Calculated properties

| Formula | Symmetry | Case | Theory | max. d_eff (phase-matched, λ = 1064 nm) [pm/V] | Nonlinear optical figure of merit d²/n³ for phase matching at 1064 nm [pm²/V²] | Powder d_eff (λ = 1064 nm) [pm/V] | Maximum SHG coefficient d for parallel pump and harmonic polarizations at 1064 nm [pm/V] |
|---|---|---|---|---|---|---|---|
| rhombohedral perovskite BiAlO3 | - | wavelength: 1064 | at 1064 nm, r²SCAN carried to HSE06's gap by Miller's rule | 0.00 | 0.00 | 8.66 | 12.18 |
| orthorhombic HBO2 | P2_12_12_1 | wavelength: 1064 | at 1064 nm, r²SCAN carried to HSE06's gap by Miller's rule | 1.06 | 0.273 | 0.91 | 1.24 |